{"compound": "high-temperature clinoenstatite (magnesium metasilicate)", "system": "P = 2.5 GPa", "method": "rigid-ion Morse (force field)", "enthalpy difference with respect to the Cm structure [meV/atom]": -265.1}